Simulation summary

HSE06 hybrid DFT run on AgCoIrNi (space group Pmm2), uniaxial strain ∥ [010]: -0.5% finished: cell volume per atom = 14.3 Å³/atom
r2SCAN+D3(BJ) run on Bi2F8KRb (space group C2/m) (remark: doubtful: it includes the strain energy of another functional's geometry) finished: enthalpy of formation = -2.78 eV/atom